Calculated properties

Crystal  Symmetry  System  Theory  Density of states within about 0.2 eV of the Fermi level [states/eV per atom]  Energy relative to the unstrained cell [meV/atom]  Shear stress [GPa]
HfPtSSe3  P3m1  +1.5% shear strain between [11-20] and [0001]  PBE+D3(BJ)  0.108  0.273  0.271